Calculated properties

At the PBEsol+D3(BJ) level, HgGaAlTe3Se in P1 shows an orientationally averaged effective hole mass (harmonic average) of 0.187 m₀.
At the PBEsol+U level, BaPdO3 in P6_3/mmc shows an orientationally averaged effective hole mass (harmonic average) of 2.910 m₀ and a max. Γ phonon freq. (computed cell) of 593.9 cm⁻¹.
According to v2-sregTM, BaSrGeSe4 in Pm has an orientationally averaged effective hole mass (harmonic average) of 0.499 m₀.
According to PBEsol, RbNaI2O6 in Pm has an orientationally averaged effective hole mass (harmonic average) of 0.438 m₀.